Calculations on ZrVIr [Amm2, orthorhombic] with r2SCAN yield a shear elastic modulus of 89 GPa and a Young's modulus E of 235 GPa.
With r2SCAN, we obtain for CsCl-type TaRu a net magnetic moment μ of 0.27 μB per atom.
Calculations on Na2Se2O7 [P-1, triclinic] with r2SCAN+rVV10 yield a shear elastic modulus of 17 GPa and a Young's modulus E of 44 GPa.
With r2SCAN, we obtain for Nd2MgTiO6 [P2_1/c, monoclinic] a formation enthalpy of -3.52 eV per atom.
Calculations on the Sc2RuAg (111) surface [Fm-3m, cubic] with r2SCAN+rVV10 yield a work function of 3.51 eV.
With r2SCAN, we obtain for the AuGaTe (001) surface [P2_1/c, monoclinic] a specific surface energy of 0.27 J m-2.
With r2SCAN, we obtain for the MgAs2O6 (10-12) surface [P-31m, trigonal] an adsorption energy for H2O bound to a cationic metal or metalloid centre of -1.20 eV, an adsorption energy for CO bound to a cationic metal or metalloid centre of -0.49 eV and a CO adsorption energy minus H2O adsorption energy on a metal/metalloid cation of 0.71 eV.
Calculations on Ba3RhZn3 [Cmcm, orthorhombic] with r2SCAN yield a calculated density of 5.18 g/cm3, an energy relative to competing phases of 36 meV per atom, a cohesive energy (E_coh) of 2.55 eV per atom and a Fermi-level density of states of 0.92 per eV per atom.
With r2SCAN, we obtain for the orthorhombic GdNiO3 (001) surface a specific surface energy of 1.51 J m-2.
With r2SCAN, we obtain for SmIr3B2 [P6/mmm, hexagonal] a formation enthalpy of -0.74 eV per atom.
Calculations on the Mn11Sb8 (010) surface [Pmn2_1, orthorhombic] with RPBE (remark: on the MnSb side of (010), next to Mn and Sb) yield a final-state energy EFS for N2 dissociation (adjacent fragments, RPBE) of -0.80 eV.
Calculations on Nb4Rh2Te13 [C2/m] with r2SCAN+D4 yield a calculated density of 6.90 g/cm3, an energy relative to competing phases of 40 meV per atom and a Fermi-level density of states of 0.16 per eV per atom.